First-principles data

When intermetallic TiTaCo₆ (P4/mmm) (+1% strain applied along the [100] axis) is calculated with DFT-PBEsol, the lattice parameter c is 7.076 Å, the mass density is 10.72 g/cc, the average nearest-neighbor distance ⟨dNN⟩ is 2.493 Å, the shortest Co–X distance (X in the first shell) is 2.482 Å, the distance from Co to its farthest first-shell neighbor is 2.544 Å and the ⟨ε⊥⟩ is -0.337 %.
When an ultrathin sheet of thallium(I) oxide is calculated with PBE+SOC, the IP is 4.58 eV.
When InGa₃Al₄N₈ (indium gallium aluminum nitride) (Cm) (+1% strain applied along the [001] axis) is calculated with DFT (r2SCAN), the theoretical Eg (direct) is 2.517 eV.
We ran PET-OMat-S (machine-learned potential) on HfTi₃NbN₅ (hafnium titanium niobium nitride) (I4mm) and found that its single-crystal elastic constant C44 is 108.9 GPa, its Poisson's ratio (Hill) is 0.280, its longitudinal sound speed in the polycrystalline material is 7.685 km/s, its aggregate shear-wave velocity VS is 4.247 km/s and its θD^el is 644.9 K.